Simulation summary

triclinic Cl1 I1 Sc1 in P-1 | TM | theoretical VBM–CBM gap: 0.00 eV